First-principles data

| crystal | symmetry | system | method | E_strain [meV per atom] | mean in-plane stress (negative in compression) [GPa] |
|---|---|---|---|---|---|
| Y₄Sc₂InGaN₈ | Cm | -3.6% biaxial strain in the (001) plane, other dimensions held | CHGNet 0.3.0 (machine-learned potential) | 39.97 | -14.57 |